First-principles data

| compound | symmetry | case | measured | method | remark | result |
|---|---|---|---|---|---|---|
| Ba₂LaTaO₆ | C2/m | Sc_Ta, substitution level 1/4 | - | PET-OMat-S (machine-learned potential) | - | substitution energy E_sub 3.94 eV |
| Ta₂O₅ | C2/m | - | Ta2O5 (amorphous): Young's modulus 140 GPa (film); Ta2O5 (phase not stated): shear modulus 58 GPa (effective C44 of textured sputtered film, surface acoustic waves), Poisson's ratio 0.29 (film), longitudinal speed of sound 4.8 km/s (textured sputtered film, surface acoustic waves), transverse speed of sound 2.6 km/s (textured sputtered film, surface acoustic waves) | MACE-MPA-0 (machine-learned potential) | - | G_VRH 25.40 GPa; E_Hill 67.99 GPa; ν_VRH 0.339; isotropic aggregate VP 4.324 km/s; S-wave velocity of the polycrystalline material 2.136 km/s; elastic-constant Debye temperature TD 268.3 K |
| Ag4Al7 | C2/m | (001) surface, 13.1 Å film | - | HSE12s | doubtful: it includes the strain energy of another functional's geometry | surface formation energy 1.02 J/m² |
| MnNi₂Al₃ | P4/mmm | (110) facet, d_slab = 4.0 Å | - | DFT (PBEsol) | - | surface formation energy 1.95 J/m² |